First-principles data

Si(100)-(2×1), with one H on each dimer atom, reaction Si-H* + B2H6 → Si-B2H5* + H2, 1.18 nm² cell by optB88-vdW//r2SCAN+rVV10 (remark: not checked against measurements; other bonds change too; the gaseous product is hardly bound there) => energy of the adsorbed products relative to the separated reactants 1.05 eV
second intermediate in the aqueous cleavage of the Ge-Ge bond of GeH2(GeH3)-GeH3 (a cluster model of germanium) by HF2⁻ with NH4⁺, 3 further explicit waters, etchant at 1 mol/L, its parts already together, direct path with no adduct; at this point: with the bond broken and a new group on the center by B3LYP-D4/C-PCM => d(Ge–Ge) for the bond to the leaving group 5.831 Å
the reaction MoCl5(g) + 13/8 Si2H6(g) → MoSi2(s) + 5/4 SiCl4(g) + 39/8 H2(g) by ωB97M-V with measured sublimation enthalpies and rev-vdW-DF2's formation energy of the solid (remark: this method missed its lab check) => reaction enthalpy at 298 K -7.16 eV
amidinate ligand loss from adsorbed Al(iPr-amd)(CH3) to give Al(CH3)* and iPr-amd* on the mixed Al–Co termination of CoAl(110), iPr-amd: N,N'-diisopropylacetamidinate by harmonic transition-state theory on r2SCAN+rVV10//rev-vdW-DF2 (remark: the same calculation in rev-vdW-DF2 missed its lab check on barriers; the slab's lower magnetic state isn't used) => lg(k_fwd/s⁻¹) at 200 °C 8.0, lg(k_fwd/s⁻¹) at 300 °C 8.5, lg(k_fwd/s⁻¹) at 400 °C 8.9, log10 of the backward rate constant in site⁻¹ s⁻¹ at 300 °C and unit coverages 6.4
a-InGaZnO4 (cooling rate 270 K/ps), Zn atom (bonded to 5 O and 1 H; to 6 O without the defect; 1.85 Å from the defect) at an O vacancy holding one H (charge +1; as H on metal; the missing O was bonded to 2 In and 2 Zn; nearest metals Zn at 2.0 Å, Zn at 2.0 Å, In at 2.1 Å, Zn at 3.2 Å and Ga at 3.3 Å) by DFT (r2SCAN) (remark: such values missed their lab check; a learned potential made the glass; includes a lasting rearrangement of the glass; the sign means little, as η is near 1) => ⁶⁷Zn quadrupole coupling C_Q (eQV_zz/h) -3.9 MHz, electric field gradient asymmetry parameter 0.91
ruthenium metal, silicon–vacancy pair moving on the ruthenium sublattice, path: the lowest for long-range travel by RPBE => barrier height for migration 1.62 eV
gas-phase dissociation TiCpF → TiF + Cp by CCSD(T)//ωB97X-D3(BJ) (remark: not checked against measurements) => bond dissociation energy D_0 4.70 eV
aqueous Si-O scission with HF2⁻ as the etching species (Si(OH)3-OSi(OH)3 cluster for SiO2), 1 further explicit water, etchant at 1 mol/L, associative path by DLPNO-CCSD(T)/CBS//B3LYP-D4 plus ωB97M-V/SMD solvation (remark: this method missed its lab check; with so few waters the separated reactants lie too high, so the etchant seems too reactive) => Gibbs energy change ΔG for forming the prereaction complex from the separated reactants at 25 °C -6.9 kJ/mol, G(TS1) − G(separated reactants) for Si–F formation at 25 °C 28.4 kJ/mol, ΔG of the adduct intermediate with respect to the separate reactants at 25 °C 16.2 kJ/mol, Gibbs free energy of TS2 (Si–O bond cleavage with H transfer) relative to the separated reactants at 25 °C 30.2 kJ/mol, G_rel of the product complex (25 °C, reference: infinitely separated reactants) -1.0 kJ/mol
isolated system of one neutral lithium atom and one neutral zirconium atom, lowest electronic state found, relative to the separate atoms by scalar-relativistic LDA (remark: not checked against measurements) => pair potential V(r) at r = 0.8 Å 68.26 eV, pair potential V(r) at r = 0.9 Å 44.08 eV, pair potential V(r) at r = 1 Å 28.32 eV, pair potential V(r) at r = 1.1 Å 18.02 eV, pair potential V(r) at r = 1.2 Å 11.37 eV, pair potential V(r) at r = 1.3 Å 7.151 eV
isolated system of one neutral vanadium atom and one neutral technetium atom, lowest electronic state found, head-on collision, by centre-of-mass energy by scalar-relativistic MP2 (remark: not checked against measurements; less sure, as one determinant describes the pair poorly; far from CCSD(T), as second order isn't enough) => r_min(E = 1 eV) 1.378 Å, r_min(E = 3 eV) 1.354 Å, r_min(E = 10 eV) 1.286 Å, r_min(E = 30 eV) 1.171 Å
CH3CHCH2N(CH3)CH3(a) → CH3CHCHN(CH3)CH3(a) + H(a) on the Al-terminated (001) face of θ-CuAl2 by harmonic transition-state theory on optB88-vdW//rev-vdW-DF2 (remark: the same calculation in rev-vdW-DF2 missed its lab check on barriers) => lg(k_fwd/s⁻¹) at 200 °C 1.2, lg(k_fwd/s⁻¹) at 300 °C 3.5, lg(k_fwd/s⁻¹) at 400 °C 5.2, log10 of the backward rate constant in site⁻¹ s⁻¹ at 300 °C and unit coverages 5.8
methylated amorphous SiO2 (a model of SiOCH), with 2.8 Si-CH3 and 1.4 OH per nm², reaction O-H* + Ru(dmpd)2 → O-Ru(dmpd)* + Hdmpd (Ru(dmpd)2 = bis(2,4-dimethylpentadienyl)ruthenium) at a full inhibitor layer of acetic acid (bound by AcOH + OH* → C2H3O2* + H2O; 0.7 per nm²), 1.45 nm² cell, gas at 10 Pa by transition-state theory on r2SCAN+rVV10 (remark: not checked against measurements; a higher saddle may lie on the way; from a constrained structure, not a true saddle; one patch of a glass that a learned potential made; the slab may have a lower form; the true top may be higher; with estimated vibrations) => base-10 logarithm of the per-site net rate in s⁻¹ at 150 °C, assuming no competing reactions -25.2, base-10 logarithm of the per-site net rate in s⁻¹ at 250 °C, assuming no competing reactions -20.5, base-10 logarithm of the per-site net rate in s⁻¹ at 350 °C, assuming no competing reactions -17.3